Calculated properties

Compound & Symmetry & Theory & Result & experimental value \\
\hline
radium gold oxide Ra$_2$AuO$_4$ & I4/mmm & r2SCAN meta-GGA & density 9.71 g/cm^3; cohesive energy E$_c$ 4.22 eV per atom; electronic DOS g(E$_F$) 0.08 per eV per atom & - \\
Rb$_5$Li$_8$Mg$_6$H$_8$F$_{17}$ & Amm2 & r2SCAN+rVV10 & density 3.24 g/cm^3; ΔE vs. competing phases 15 meV atom⁻¹; cohesive energy E$_c$ 3.88 eV per atom & - \\
Ba14CoHf12TaO42 & P3m1 & r2SCAN+rVV10 & density 8.18 g/cm^3; ΔE vs. competing phases 15 meV atom⁻¹; cohesive energy E$_c$ 7.08 eV per atom & - \\
magnesium rhodium copper silicide Mg$_4$RhCu$_6$Si$_6$ & Im-3m & DFT (PBEsol) & density 5.19 g/cm^3; ΔE vs. competing phases 84 meV atom⁻¹; electronic DOS g(E$_F$) 0.46 per eV per atom & - \\
Zr2NTe2 & P-3m1 & r2SCAN meta-GGA & density 6.75 g/cm^3; ΔE vs. competing phases 202 meV atom⁻¹; cohesive energy E$_c$ 5.36 eV per atom; electronic DOS g(E$_F$) 0.43 per eV per atom & - \\
K$_2$WMo$_2$ReO$_{12}$ & P4/mmm & r2SCAN meta-GGA & density 6.01 g/cm^3; ΔE vs. competing phases 47 meV atom⁻¹; cohesive energy E$_c$ 5.59 eV per atom; electronic DOS g(E$_F$) 0.13 per eV per atom & - \\
Hf$_2$SeS$_2$ & P3m1 & vdW-DF-cx & density 8.01 g/cm^3; ΔE vs. competing phases 105 meV atom⁻¹; electronic DOS g(E$_F$) 0.29 per eV per atom & - \\
Zr$_8$Re intermetallic & C2/m & r2SCAN meta-GGA & density 7.65 g/cm^3; ΔE vs. competing phases 48 meV atom⁻¹; cohesive energy E$_c$ 5.93 eV per atom; electronic DOS g(E$_F$) 1.21 per eV per atom & - \\
silver aluminum telluride AgAlTe$_3$ & Pnma & r2SCAN meta-GGA & density 5.60 g/cm^3; ΔE vs. competing phases 55 meV atom⁻¹; cohesive energy E$_c$ 2.95 eV per atom & - \\
Cs$_8$ZnIn$_{10}$ intermetallic & P4/nnc & r2SCAN meta-GGA & density 4.26 g/cm^3; ΔE vs. competing phases -2 meV atom⁻¹; cohesive energy E$_c$ 1.90 eV per atom & - \\
LiMg$_2$Ga intermetallic & Fm-3m & r2SCAN meta-GGA & density 2.88 g/cm^3; ΔE vs. competing phases 3 meV atom⁻¹; cohesive energy E$_c$ 2.16 eV per atom; electronic DOS g(E$_F$) 0.22 per eV per atom & - \\
GeTe$_2$O$_8$ & C2/m & vdW-DF3-opt2 & density 5.33 g/cm^3; ΔE vs. competing phases 219 meV atom⁻¹ & - \\
beryllium aluminum fluoride BeAlF$_5$ & C2/c & r2SCAN meta-GGA & density 2.91 g/cm^3; ΔE vs. competing phases 5 meV atom⁻¹; cohesive energy E$_c$ 5.39 eV per atom & - \\
AlTiSbO$_6$ & P4$_2$nm & r2SCAN+U & density 5.25 g/cm^3; ΔE vs. competing phases 5 meV atom⁻¹ & - \\
Be$_4$SiAs & Cmmm & r2SCAN meta-GGA & density 2.60 g/cm^3; ΔE vs. competing phases 623 meV atom⁻¹; cohesive energy E$_c$ 3.27 eV per atom; electronic DOS g(E$_F$) 0.23 per eV per atom & - \\
HfTiO4 & C2/c & r2SCAN meta-GGA & density 7.66 g/cm^3; ΔE vs. competing phases 6 meV atom⁻¹; cohesive energy E$_c$ 7.29 eV per atom & HfTiO4 (Pbcn): density 7.21 g/cm³ \\